Computed values

wurtzite aluminium nitride, As_Al center, charge -3, spin 1/2, about C1 symmetry, nucleus: Al with 4 N at 1.84 to 1.92 Å, 2.73 Å from the atom with the most spin by DD-PBE0 on HSE06 geometries (remark: this charge is never the stable one; the isotropic part lacks core polarization) → isotropic ²⁷Al HFCC -8.43 MHz, ²⁷Al anisotropic hyperfine constant b (A∥ = a + 2b) 1.30 MHz
InGaZnO4 in a low-density amorphous state at 4.75 g/cm³, In atom (bonded to 5 O; to 4 O without the defect; 3.38 Å from the defect) at interstitial H (charge +1; as a hydroxyl; nearest metals Ga at 2.3 Å, Ga at 2.6 Å, In at 2.7 Å, Ga at 2.9 Å and Ga at 3.1 Å) by DFT (r2SCAN) (remark: not checked against measurements; a learned potential made the glass; includes a lasting rearrangement of the glass; without the cell's charged background, about 0.2 eV higher per unit of positive charge; with the core hole its sign may differ) → initial-state chemical shift of the In 1s binding energy from its mean in the defect-free film 0.40 eV, initial-state ΔBE(In 1s) vs. the same atom without the defect 0.04 eV
LuNi4B (space group P6/mmm, #191) by r2SCAN+SOC + Boltzmann transport (remark: the same calculation in r2SCAN missed its lab check) → ρ_a(295 K), phonon-limited 27.3 μΩ-cm, c-axis phonon-limited resistivity at 295 K 10.2 μΩ-cm, average electrical resistivity over crystal directions at 295 K, phonon scattering only 17.6 μΩ-cm
gaseous SnH(OMe), name: hydrido(methoxo)tin by ωB97X-D3(BJ) → zero point energy (ZPE) 1.285 eV, ω_min (harmonic) 108 1/cm, maximum harmonic vibrational wavenumber 3089 1/cm
tellurantimony (diantimony tritelluride), Mg_i center by r2SCAN+rVV10 → QTAIM charge of the Mg atom with the defect in the +2 charge state 1.62 e
4H-carborundum (space group P63mc, #186), Fe_i center, 4H polytype, charge -1, spin 1/2, about C1 symmetry, nucleus: Si with 4 C at 1.88 to 2.03 Å and 1 Fe at 2.19 Å, 2.19 Å from the atom with the most spin by r2SCAN on HSE06 geometries → net unpaired spin inside the atomic Voronoi polyhedron 0.007 electrons
perovskite SrTiO3 with 1 La for Sr and 1 Al for Ti in 8 formula units, one quasi-random cell, stress-free, space group P1, pseudocubic axes a ≤ b ≤ c, single domain at 0 K and fixed strain by r2SCAN+rVV10 with PBEsol's Born charges and ε∞ (remark: this method missed its lab check; the cell is polar, so this may be a frozen ferroelectric's response; omits the quantum motion that keeps real SrTiO3 non-polar) → ε_r along a between E = −1 and +1 MV/cm 138, polarization change ΔP along a under 1 MV/cm applied in the dielectrically stiffer sense 11.63 μC/cm², stored energy density at 1 MV/cm along a (stiffer field polarity) 4.83 J/cm³, ΔP_a at E = 1 MV/cm (softer polarity) 12.63 μC/cm², stored energy density at 1 MV/cm along a (softer field polarity) 5.13 J/cm³
the reaction Ti(NH2)CpCl2* → Ti(HCl)Cp(NH)Cl* on N/Ti-terminated TiN(100) by r2SCAN+rVV10//rev-vdW-DF2 (remark: this method puts whole depositions too far uphill) → energy change of the surface reaction, each species adsorbed on its own 4.71 eV
the aqueous equilibrium [Co(H2O)6]²⁺ + C4H13N3 ⇌ [Co(C4H13N3)(H2O)3]²⁺ + 3 H2O, ligand, in any protonation state: diethylenetriamine by ωB97M-V/SMD//B3LYP-D4 with no outer waters (remark: this method missed its lab check; the method's mean absolute error on like measurements is 8.1 log units) → decadic logarithm of the complexation constant at 25 °C 18.4, standard Gibbs free energy of reaction at 25 °C -105.1 kJ mol⁻¹
H–Si(100)(2×1) with one Si–H bond per dimer atom, band of the twist of CH2 bonded to C and Si (mixed with the rock of CH3 bonded to C; the higher in wavenumber of 2 such; one mode per cell) at the reacting site after the step Si-H* + Si(nPr)(OMe)3 → Si-Si(nPr)(OMe)2* + MeOH, cell covering 1.2 square nanometres by DFT (PBEsol) (remark: not checked against measurements; the product may have lower forms; rough, from few k-points) → infrared intensity per cell, sum of the two in-plane polarizations 1.7 km/mol
C on Se's site in free-standing monolayer 1T-PtSe2 by r2SCAN+rVV10 → q at E_F = E_VBM + E_g/2 0.00 e
solid Sn(C7H5O2)(Me)3 (C7H5O2 has SMILES O=c1cccccc1[O-]), P21/c molecular crystal with 4 formula units in the primitive unit cell by rev-vdW-DF2 (remark: this method missed its lab check on differences between like compounds; this functional's sublimation energies depend on the pseudopotentials) → E_sub (no ZPE or thermal corrections) 101.6 kJ mol⁻¹, heat of sublimation at 298 K (approximated as static energy − 2RT) 96.6 kJ mol⁻¹, cohesive energy of the crystal relative to unrelaxed molecules 105.0 kJ mol⁻¹, energy change on relaxing an isolated molecule from its crystal geometry -3.5 kJ mol⁻¹